Simulation summary

Compound, Space group, Functional, Remark, Formation energy per atom [eV atom⁻¹]
PbHg₂ZnTe₄, "Aem2, #39", PBEsol, -, -0.15
In₃B₅N₈, "C2, #5", revPBE, doubtful: it includes the strain energy of another functional's geometry, -0.20